{"compound": "strontium iron iodide Sr2FeI6", "space_group": "Fm-3m", "method": "LDA", "volume [Å³/atom]": 31.6}
{"compound": "lithium manganese oxide Li3Mn6O13", "space_group": "C2/m", "method": "PBE+U", "volume [Å³/atom]": 11.2}
{"compound": "indium gallium selenide InGa3Se4", "space_group": "P3m1", "system": "ε_[11-20] = +1.5%, uniaxial", "method": "PET-OMat-S+D3(BJ) (machine-learned potential)", "volume [Å³/atom]": 25.8}
{"compound": "strontium calcium zinc nitride SrCa3Zn2N4", "space_group": "Amm2", "method": "SevenNet-0 (machine-learned potential)", "volume [Å³/atom]": 17.2}